| crystal | space group | case | method | remark | work function [eV] |
|---|---|---|---|---|---|
| ordered Sn0.5Ge0.5 | Pmma | (001)-oriented surface, slab thickness 18.5 Å, H-passivated | DFT (PBE) | - | 4.40 |
| TiSSe | P3m1 | sheet, 2 layers | DFT (LDA) | doubtful | 5.64 |
| CuZnSn | Fmmm | (110)-oriented surface, t_film = 9.1 Å | DFT (PBEsol) | - | 4.19 |
| Mg2Bi | Amm2 | (010)-oriented surface, t_film = 3.5 Å | PBEsol+D3 | doubtful | 3.94 |
| Ti2SiGe | C2/m | (100) surface, 6.5 Å film | DFT (PBEsol) | - | 3.70 |
| ordered Zr0.2Ti0.8N | I4/m | (001)-oriented surface, t_film = 8.7 Å | DFT (PBE) | - | 2.66 |
| BaMgSi | P4/nmm | (100)-oriented surface, t_film = 11.5 Å | DFT (r2SCAN) | - | 2.86 |
| WReSe4 | Cm | free-standing 2D crystal, 1L | optB88-vdW | - | 4.39 |